β-Si3N4(0001) with 6.0 NH2/nm² and 6.0 NH/nm², band of the N-H stretch of hydrogen-bonded NH2 bonded to Hf and Si (one mode per cell) at the reacting site before the step N-HfCl3* + NH3 → N-HfCl2(NH2)* + HCl (earlier: HfCl4 binds at N-H and loses Cl as HCl), 1.5 nm² cell
functional: r2SCAN+rVV10
remark: such values missed their lab check in r2SCAN+rVV10; rough for a hydrogen-bonded group
Morse-estimated fundamental ν_01: 3144 cm⁻¹

amorphous SiO2 surface model (OH coverage = 4.1 nm⁻²), band of the O-H stretch of weakly hydrogen-bonded OH bonded to Si (2 modes per cell) at the reacting site before the step O-H* + O-HfBr3* → (O)2HfBr2* + HBr (earlier: HfBr4 binds at O-H and loses Br as HBr), 1.5 nm² cell
functional: r2SCAN+rVV10
remark: such values missed their lab check in r2SCAN+rVV10; one small patch, and a learned potential made the glass; rough for a hydrogen-bonded group
Morse-estimated fundamental ν_01: 3504 cm⁻¹